Calculated properties

AMSET without the carriers' screening of phonons (r2SCAN's bands fitted to HSE06's, with spin-orbit coupling) run on ordered Cd0.5Zn0.5Sb2 (P4_1), temperature: 600, bands: hse06, carriers: electrons, doping: 19 finished: Fröhlich scattering rate for electrons in the pristine material at 600 K = 16.1 per ps, S (AMSET, n_e = 10¹⁹ cm⁻³, T = 600 K) = -407 uV/K
AMSET without the carriers' screening of phonons (r2SCAN's bands fitted to HSE06's, with spin-orbit coupling) run on AgTe7 (C2), temperature: 600, bands: hse06, carriers: electrons, doping: 19 finished: Fröhlich scattering rate for electrons in the pristine material at 600 K = 55.6 per ps, S (AMSET, n_e = 10¹⁹ cm⁻³, T = 600 K) = -422 uV/K